DFT results

Within ωB97X-D3(BJ), the product-side complex on the gas-phase ligand-exchange pathway from RhF6 + Ga(CH3)3 to Rh(CH3)F5 + Ga(CH3)2F (quartet electronic state) is found to have a S − S(separated reactants) at 298 K and 1 bar of -110.2 J/(mol K), a F···Ga separation in the shorter of the additional bonds joining the reactants of 1.87 angstrom, a bond order (Mayer) of the shorter extra fluorine–gallium bond joining the two reactants of 0.58, a r(F-Ga) for the longer additional inter-reactant bond of 2.07 angstrom, a Mayer BO (F-Ga, longer additional reactant–reactant bond) of 0.28 and a sum of Hirshfeld atomic charges Σq over the fragment from reactant 1 of -0.64 e.